First-principles data

| formula | symmetry | case | functional | remark | result |
|---|---|---|---|---|---|
| NaMoC3 | Pm-3m | on the lattice of NaMoO3 | PET-MAD-S 1.6 (machine-learned potential) | - | shear modulus (Hill average) 74.19 GPa; Young's modulus (Hill average) 202.4 GPa; elastic constant C11 696.7 GPa; elastic constant C12 24.24 GPa; elastic constant C44 6.18 GPa; Poisson's ratio (Hill average) 0.364 |
| InBP2 | No. 160 | - | PBE | - | density of states within about 0.2 eV of the Fermi level 0.054 states/eV per atom |
| Al3Au3Ni2 | No. 99 | - | PBEsol | - | density 11.38 g/cm³; mean distance to the nearest neighbour 2.560 Å; lattice constant a 3.250 Å; lattice constant c 10.90 Å; mean distance from the Au site to its first shell of neighbours 2.705 Å |
| InMn3Ti3Sb | No. 38 | - | r2SCAN | doubtful | net magnetic moment 0.7 μB/atom |